Relaxed structures from a DFT study of interstitial O at the (113) twin boundary in C54 TiSi2

They can include metastable forms and reference structures, such as a clean host or a free molecule. Learned potentials proposed many of the starting structures, and made any amorphous part.

A slab (1 O, 96 Si and 48 Ti atoms), relaxed in r2SCAN with the first 20 atoms held:
145
Lattice="9.5151 0 0 3.6002 7.5218 0 0 0 40.75" pbc="T T F"
Si 5.832 3.123 18.405
Si 10.589 3.123 18.405
Si 4.633 6.003 18.535
Si 9.391 6.003 18.535
Ti 3.577 1.875 18.972
Ti 8.335 1.875 18.972
Si 1.158 0.936 19.682
Si 5.915 0.936 19.682
Ti 2.395 4.929 19.682
Ti 7.152 4.929 19.682
Si 4.847 6.037 20.796
Si 9.605 6.037 20.796
Si 2.337 2.722 20.983
Si 7.095 2.722 20.983
Si 7.171 7.128 21.169
Si 11.928 7.128 21.169
Ti 4.743 3.61 21.492
Ti 9.501 3.61 21.492
Ti 1.103 0.764 22.145
Ti 5.861 0.764 22.145
Si 3.619 1.437 6.5
Si 8.377 1.437 6.501
Si 5.987 4.774 6.722
Si 10.745 4.774 6.723
Si 1.206 0.368 7.07
Si 5.963 0.368 7.07
Ti 3.626 3.853 7.303
Ti 8.383 3.853 7.303
Si 5.995 2.652 7.944
Si 10.752 2.652 7.943
Ti 7.216 6.765 7.853
Ti 11.974 6.765 7.853
Si 4.798 5.711 8.592
Si 9.556 5.711 8.592
Si 3.583 1.589 8.893
Si 8.34 1.589 8.893
Si 2.405 4.487 9.41
Si 7.162 4.487 9.41
Ti 1.212 0.486 9.661
Ti 5.97 0.486 9.661
Ti 4.812 3.353 10.214
Ti 9.569 3.352 10.213
Si 7.216 6.82 10.403
Si 11.974 6.82 10.403
Si 2.438 2.229 11.026
Si 7.195 2.23 11.026
Si 4.76 5.723 11.156
Si 9.518 5.723 11.156
Si 4.736 1.112 11.779
Si 9.494 1.112 11.779
Ti 2.407 4.582 11.959
Ti 7.164 4.583 11.959
Ti 5.988 7.487 12.543
Ti 10.745 7.487 12.543
Si 4.803 3.428 12.766
Si 9.561 3.428 12.765
Si 3.641 6.334 13.337
Si 8.398 6.334 13.337
Si 2.361 2.324 13.533
Si 7.119 2.324 13.533
Si 5.946 5.223 14.09
Si 10.703 5.223 14.089
Ti 4.768 1.169 14.315
Ti 9.525 1.169 14.316
Ti 3.588 4.081 14.92
Ti 8.346 4.081 14.92
Si 2.418 0.014 15.095
Si 7.175 0.013 15.095
Si 5.989 2.917 15.717
Si 10.747 2.917 15.717
Si 8.317 6.45 15.858
Si 3.559 6.45 15.858
Si 3.535 1.816 16.439
Si 8.293 1.815 16.439
Ti 5.987 5.264 16.628
Ti 10.744 5.264 16.627
Ti 1.188 0.714 17.243
Ti 5.945 0.714 17.243
Si 3.605 4.074 17.487
Si 8.363 4.074 17.487
Si 7.144 7.067 18.029
Si 11.901 7.067 18.028
Si 2.358 4.874 22.314
Si 7.118 4.873 22.314
Si 3.532 1.903 22.945
Si 8.29 1.903 22.945
Si 4.796 5.929 23.192
Si 9.556 5.928 23.194
Si 5.935 3.08 23.69
Si 10.695 3.079 23.69
Ti 7.147 7.061 23.845
Ti 11.906 7.06 23.851
Ti 3.536 4.168 24.488
Ti 8.294 4.166 24.492
Si 1.137 0.721 24.68
Si 5.894 0.722 24.678
Si 5.932 5.325 25.296
Si 10.692 5.326 25.309
Si 3.581 1.819 25.451
Si 8.342 1.819 25.456
Si 3.6 6.438 26.028
Si 8.361 6.438 26.016
Ti 5.949 2.962 26.237
Ti 10.702 2.96 26.236
Ti 2.355 0.065 26.825
Ti 7.11 0.07 26.82
Si 3.539 4.121 27.032
Si 8.298 4.121 27.035
Si 4.711 1.215 27.597
Si 9.471 1.206 27.607
Si 5.971 5.219 27.767
Si 10.746 5.233 27.795
Si 2.401 2.315 28.38
Si 7.168 2.319 28.403
Ti 3.596 6.375 28.574
Ti 8.336 6.388 28.558
Ti 4.756 3.471 29.176
Ti 9.533 3.481 29.174
Si 7.092 0.015 29.38
Si 5.944 7.505 29.395
Si 7.099 4.596 29.903
Si 2.377 4.621 29.963
Si 4.816 1.08 30.111
Si 9.526 1.116 30.111
Si 4.823 5.671 30.73
Si 9.553 5.769 30.682
Ti 2.417 2.255 30.901
Ti 7.181 2.187 31
Ti 11.989 6.831 31.471
Ti 7.144 6.815 31.559
Si 4.736 3.353 31.736
Si 9.656 3.539 31.715
Si 1.166 0.453 32.22
Si 7.435 4.355 32.257
Si 5.229 0.893 32.493
Si 2.279 4.457 32.502
Ti 9.472 5.92 33.192
Ti 4.627 5.638 33.265
Si 7.385 0.74 33.353
Ti 3.358 2.374 33.68
Ti 6.058 2.909 33.944
Si 6.14 7.512 34.098
Si 11.809 6.117 34.204
Si 7.111 5.388 34.325
O 4.542 2.936 34.951

A slab (96 Si and 48 Ti atoms), relaxed in r2SCAN with the first 20 atoms held:
144
Lattice="9.5151 0 0 3.6002 7.5218 0 0 0 40.75" pbc="T T F"
Si 5.832 3.123 18.405
Si 10.589 3.123 18.405
Si 4.633 6.003 18.535
Si 9.391 6.003 18.535
Ti 3.577 1.875 18.972
Ti 8.335 1.875 18.972
Si 1.158 0.936 19.682
Si 5.915 0.936 19.682
Ti 2.395 4.929 19.682
Ti 7.152 4.929 19.682
Si 4.847 6.037 20.796
Si 9.605 6.037 20.796
Si 2.337 2.722 20.983
Si 7.095 2.722 20.983
Si 7.171 7.128 21.169
Si 11.928 7.128 21.169
Ti 4.743 3.61 21.492
Ti 9.501 3.61 21.492
Ti 1.103 0.764 22.145
Ti 5.861 0.764 22.145
Si 3.616 1.438 6.501
Si 8.373 1.438 6.501
Si 5.987 4.774 6.723
Si 10.745 4.774 6.723
Si 1.204 0.368 7.07
Si 5.962 0.369 7.07
Ti 3.626 3.853 7.303
Ti 8.384 3.853 7.303
Si 5.995 2.653 7.944
Si 10.753 2.652 7.944
Ti 7.216 6.765 7.853
Ti 11.974 6.765 7.853
Si 4.798 5.712 8.592
Si 9.556 5.712 8.592
Si 3.583 1.589 8.893
Si 8.34 1.589 8.893
Si 2.405 4.487 9.41
Si 7.162 4.487 9.41
Ti 1.212 0.487 9.661
Ti 5.97 0.487 9.661
Ti 4.812 3.353 10.214
Ti 9.569 3.353 10.213
Si 7.216 6.821 10.403
Si 11.974 6.821 10.403
Si 2.438 2.23 11.026
Si 7.195 2.23 11.026
Si 4.76 5.723 11.156
Si 9.518 5.723 11.156
Si 4.736 1.112 11.779
Si 9.494 1.112 11.779
Ti 2.406 4.583 11.959
Ti 7.164 4.583 11.959
Ti 5.988 7.487 12.543
Ti 10.745 7.487 12.543
Si 4.803 3.429 12.765
Si 9.56 3.429 12.765
Si 3.641 6.334 13.337
Si 8.398 6.334 13.337
Si 2.361 2.324 13.533
Si 7.119 2.324 13.533
Si 5.946 5.223 14.09
Si 10.703 5.223 14.09
Ti 4.767 1.169 14.316
Ti 9.525 1.169 14.315
Ti 3.588 4.081 14.92
Ti 8.346 4.081 14.92
Si 2.418 0.014 15.095
Si 7.175 0.014 15.095
Si 5.989 2.918 15.717
Si 10.747 2.917 15.717
Si 3.559 6.45 15.858
Si 8.316 6.45 15.858
Si 3.535 1.816 16.439
Si 8.293 1.816 16.439
Ti 5.987 5.265 16.627
Ti 10.744 5.264 16.627
Ti 1.187 0.714 17.243
Ti 5.945 0.714 17.244
Si 3.605 4.074 17.487
Si 8.362 4.074 17.487
Si 7.143 7.067 18.029
Si 11.901 7.067 18.028
Si 2.359 4.874 22.312
Si 7.116 4.873 22.315
Si 3.532 1.901 22.946
Si 8.288 1.904 22.948
Si 4.797 5.929 23.192
Si 9.553 5.928 23.194
Si 5.937 3.075 23.693
Si 10.693 3.08 23.686
Ti 11.905 7.061 23.849
Ti 7.147 7.058 23.851
Ti 3.535 4.167 24.483
Ti 8.295 4.164 24.491
Si 1.134 0.723 24.676
Si 5.895 0.719 24.684
Si 5.931 5.316 25.296
Si 10.694 5.328 25.303
Si 3.584 1.819 25.451
Si 8.345 1.814 25.463
Si 3.598 6.441 26.025
Si 8.365 6.429 26.023
Ti 5.948 2.951 26.244
Ti 10.697 2.96 26.23
Ti 2.354 0.059 26.812
Ti 7.109 0.068 26.839
Si 3.535 4.124 27.018
Si 8.293 4.113 27.038
Si 4.711 1.202 27.609
Si 9.465 1.219 27.621
Si 5.967 5.216 27.771
Si 10.729 5.233 27.787
Si 2.404 2.314 28.353
Si 7.171 2.312 28.425
Ti 3.591 6.383 28.569
Ti 8.336 6.372 28.562
Ti 4.742 3.464 29.153
Ti 9.527 3.478 29.177
Si 5.94 7.485 29.366
Si 10.706 7.518 29.426
Si 2.361 4.641 29.926
Si 7.091 4.585 29.911
Si 4.823 1.065 30.102
Si 9.569 1.108 30.154
Si 4.778 5.665 30.721
Si 9.532 5.789 30.716
Ti 2.443 2.251 30.852
Ti 7.147 2.191 31.052
Ti 7.105 6.838 31.546
Ti 11.978 6.862 31.568
Si 4.702 3.35 31.707
Si 9.526 3.497 31.738
Si 1.261 0.413 32.269
Si 7.271 4.432 32.302
Si 2.229 4.422 32.384
Si 5.103 0.909 32.562
Si 8.988 1.694 33.201
Ti 9.422 5.775 33.24
Ti 4.682 5.514 33.258
Ti 3.099 2.279 33.429
Si 7.11 0.483 33.643
Ti 6.036 2.912 33.82
Si 7.027 5.555 34.283
Si 11.836 5.812 34.253
